{"formula": "PtNi", "sg": "R-3m", "case": "+1% biaxial strain in the (11-20) plane, other dimensions held", "xc": "PBEsol+DMFT", "largest paramagnetic-state d-shell local moment at long times [μB]": 0.562, "maximum equal-time d-shell moment [μB]": 1.059, "m*/m_band": 2.475}
{"formula": "Nb₂ReS₂Se₄", "sg": "P3m1, no. 156", "xc": "LDA", "net magnetization [Bohr magnetons per atom]": 0.00}
{"formula": "Cu₄LaCa", "sg": "Imm2, no. 44", "case": "on the lattice of CaLaAu4", "xc": "r2SCAN", "remark": "without LO-TO splitting", "highest-frequency Γ mode without LO–TO splitting [cm⁻¹]": 160}
{"formula": "AgScSe₂", "sg": "R3m, no. 160", "case": "+1.5% uniaxial strain along [0001]", "xc": "r2SCAN", "V/N [Å³/atom]": 23.9}
{"formula": "RbInC2O6", "sg": "R-3", "xc": "optB86b-vdW", "formation energy from the elements [eV atom⁻¹]": -1.73}
{"formula": "Hg₄MgSTe₄", "sg": "Imm2, no. 44", "xc": "PBEsol", "G_Hill [GPa]": 13.58, "E_VRH [GPa]": 36.89, "Hill-averaged Poisson ratio": 0.358, "longitudinal acoustic velocity (polycrystalline average) [km/s]": 2.938, "speed of sound (shear waves, polycrystal) [km/s]": 1.382, "Debye temperature from elastic wave velocities [K]": 145.9}
{"formula": "NiCuV", "sg": "P6̄m2, no. 187", "case": "on the lattice of VPtNi", "xc": "r2SCAN", "calculated electronic band gap [eV]": 0.00}
{"formula": "In2C3N6", "sg": "C2/m", "xc": "r2SCAN", "remark": "without LO-TO splitting", "highest-frequency Γ mode without LO–TO splitting [cm⁻¹]": 2124}
{"formula": "Cr₂AgScO₈", "sg": "I4̄m2, no. 119", "xc": "PBEsol", "bulk elastic modulus [GPa]": 112}
{"formula": "AlInCu₂Ag₂Ti₂", "sg": "P4̄m2, no. 115", "xc": "PBEsol", "density of states within about 0.2 eV of the Fermi energy [states/eV per atom]": 0.514}
{"formula": "ordered Zr₃Sn₀.₅Si₀.₅", "sg": "Pm3̄, no. 200", "xc": "r2SCAN", "formation energy from the elements [eV atom⁻¹]": -0.37}
{"formula": "La2NiCuC", "sg": "P4/mmm", "xc": "PET-OMat-S (machine-learned potential)", "elastic modulus C44 [GPa]": 25.21, "Hill-averaged Poisson ratio": 0.309, "longitudinal acoustic velocity (polycrystalline average) [km/s]": 4.521, "speed of sound (shear waves, polycrystal) [km/s]": 2.377, "Debye temperature from elastic wave velocities [K]": 288.8}